First-principles data

GGA-PBEsol gives the (010) surface of ordered Cd0.25Hg0.25Zn0.5Te [Cm] (slab thickness = 8.8 Å) an E_vac − E_VBM of 5.24 eV.
rMS-RPBEl gives the (100) surface of BaF4H2O2Te [Pmn2_1] (slab thickness = 12.3 Å) an E_vac − E_VBM of 6.76 eV.